First-principles data

According to DFT (PBEsol), S₅SeZn₆ in #160 (remark: without LO-TO splitting) has a highest-frequency Γ mode without LO–TO splitting of 336 cm⁻¹. At the DFT (r2SCAN) level, Al₄AsSb₃ in #115 (+2% uniaxial strain parallel to [100]) (remark: without LO-TO splitting) shows a highest-frequency Γ mode without LO–TO splitting of 348 cm⁻¹. According to MACE-MPA-0 (machine-learned potential), Co₂CuW in #139 (at the lattice parameters of WRh₂Cu) (remark: without LO-TO splitting) has a highest-frequency Γ mode without LO–TO splitting of 153 cm⁻¹. At the PET-OMat-S (machine-learned potential) level, In5N2P2As in R3m (remark: without LO-TO splitting) shows a highest-frequency Γ mode without LO–TO splitting of 490 cm⁻¹. At the MACE-MPA-0 (machine-learned potential) level, As₄BaMg₂Sr₃ in #8 (remark: without LO-TO splitting) shows a highest-frequency Γ mode without LO–TO splitting of 247 cm⁻¹. At the SevenNet-0 (machine-learned potential) level, Al₃AsInSb₃ in #160 (remark: without LO-TO splitting) shows a highest-frequency Γ mode without LO–TO splitting of 301 cm⁻¹. At the DFT (r2SCAN) level, Cd₂O₄Si in #122 (at the lattice parameters of Zn₂SiO₄) (remark: without LO-TO splitting) shows a highest-frequency Γ mode without LO–TO splitting of 1033 cm⁻¹. According to PET-OMat-S (machine-learned potential), CGe₅Si₂ in #35 (under 16 GPa pressure) (remark: without LO-TO splitting) has a highest-frequency Γ mode without LO–TO splitting of 694 cm⁻¹. According to DFT (PBEsol), In₂NP in #31 (remark: without LO-TO splitting) has a highest-frequency Γ mode without LO–TO splitting of 500 cm⁻¹. According to DFT (PBEsol), In₅N₄P in #160 (under 5 GPa pressure) (remark: without LO-TO splitting) has a highest-frequency Γ mode without LO–TO splitting of 582 cm⁻¹. According to hybrid DFT (HSE06), As₂La₃N in #71 (remark: without LO-TO splitting) has a highest-frequency Γ mode without LO–TO splitting of 280 cm⁻¹. According to DFT (r2SCAN), Mg2Zn3O5 in R3m (remark: without LO-TO splitting) has a highest-frequency Γ mode without LO–TO splitting of 634 cm⁻¹. At the PET-MAD-S 1.6 (machine-learned potential) level, RbSc2Br7 in Cmmm (remark: without LO-TO splitting) shows a highest-frequency Γ mode without LO–TO splitting of 204 cm⁻¹. At the hybrid DFT (HSE06) level, K₂Na₂Te₄Ti in #21 ((100) in-plane biaxial strain of -2%) (remark: without LO-TO splitting) shows a highest-frequency Γ mode without LO–TO splitting of 294 cm⁻¹. According to DFT (r2SCAN), Ge₂Nb in #139 (remark: without LO-TO splitting) has a highest-frequency Γ mode without LO–TO splitting of 215 cm⁻¹. At the hybrid DFT (HSE06) level, I₆InNa₂Y in #146 (at the lattice parameters of Na₂InBiI₆) (remark: without LO-TO splitting) shows a highest-frequency Γ mode without LO–TO splitting of 160 cm⁻¹. According to DFT (PBEsol), ZnO2 in Pa-3 (remark: without LO-TO splitting) has a highest-frequency Γ mode without LO–TO splitting of 869 cm⁻¹. According to DFT (PBEsol), Mo₃Nb₂ in #139 (remark: without LO-TO splitting) has a highest-frequency Γ mode without LO–TO splitting of 257 cm⁻¹. According to DFT (r2SCAN), PbCd2SeTe2 in Cm (-0.75% uniaxial strain along [010]) (remark: without LO-TO splitting) has a highest-frequency Γ mode without LO–TO splitting of 181 cm⁻¹. According to hybrid DFT (HSE06), AlGa₂Ni₂ in #164 ((0001) in-plane biaxial strain of -1%) (remark: without LO-TO splitting) has a highest-frequency Γ mode without LO–TO splitting of 368 cm⁻¹. According to DFT (PBEsol), SrCaGa2 in Amm2 (remark: without LO-TO splitting) has a highest-frequency Γ mode without LO–TO splitting of 196 cm⁻¹. According to DFT (r2SCAN), Re₃Si₄ in #139 (remark: without LO-TO splitting) has a highest-frequency Γ mode without LO–TO splitting of 438 cm⁻¹. According to hybrid DFT (HSE06), SnTi₆Zn in #200 (remark: without LO-TO splitting) has a highest-frequency Γ mode without LO–TO splitting of 358 cm⁻¹. According to BLYP+D3(BJ)-ATM, stannite Cu₂SiTe₄Zn (remark: without LO-TO splitting) has a highest-frequency Γ mode without LO–TO splitting of 344 cm⁻¹. According to DFT (PBEsol), KLi2PS4 in I-42m (on the lattice of KLi2AsS4) (remark: without LO-TO splitting) has a highest-frequency Γ mode without LO–TO splitting of 525 cm⁻¹. At the PET-OMat-S (machine-learned potential) level, CuInNi in #216 (remark: without LO-TO splitting) shows a highest-frequency Γ mode without LO–TO splitting of 209 cm⁻¹. According to DFT (PBEsol), YNiB2 in Amm2 (on the lattice of YNiC2) (remark: without LO-TO splitting) has a highest-frequency Γ mode without LO–TO splitting of 1131 cm⁻¹. According to DFT (r2SCAN), YScN2 in Pmmn (-0.75% biaxial strain in the (001) plane) (remark: without LO-TO splitting) has a highest-frequency Γ mode without LO–TO splitting of 594 cm⁻¹. According to WC, BaCdPb in P63/mmc (remark: doubtful: it relaxed to a cell whose proportions differ from the given one's by over 8%; without LO-TO splitting) has a highest-frequency Γ mode without LO–TO splitting of 134 cm⁻¹. At the hybrid DFT (HSE06) level, CoReRhSi in #216 (at the lattice parameters of MnRhCoSi) (remark: without LO-TO splitting) shows a highest-frequency Γ mode without LO–TO splitting of 291 cm⁻¹. According to DFT (r2SCAN), NiRu in #123 (at the lattice parameters of NiPt) (remark: without LO-TO splitting) has a highest-frequency Γ mode without LO–TO splitting of 183 cm⁻¹. At the optB88-vdW level, IrLaZn in #187 (remark: without LO-TO splitting) shows a highest-frequency Γ mode without LO–TO splitting of 231 cm⁻¹.